HSE12s gives Cu2Au2In5Sn3 (Fmm2) a volume per atom of 23.0 Å^3/atom.